Simulation summary

- low-cristobalite SiO₂(101) (single-silanol coverage: 4.9 nm⁻²), band of the N-H stretch of NH bonded to N and Ru (one mode per cell) at the reacting site after the step O-Ru(EtCp)* + N2H4 → O-Ru(NHNH2)* + EtCpH (earlier: Ru(EtCp)(dmpd) binds at O-H and loses dmpd as Hdmpd; dmpd = 2,4-dimethylpentadienyl), simulation cell of 1.6 nm²: GGA-PBEsol (remark: the product may have lower forms) mean length of the stretching bonds 1.033 Å